Computed values

hexagonal InCa3N3 (P6_3/m), (0001) facet, 7.5 Å thick film | HSE06 | mean nearest-neighbor separation 2.239 Å | slab thickness between the outermost nuclei 5.672 Å | shortest nearest-neighbor distance 2.101 Å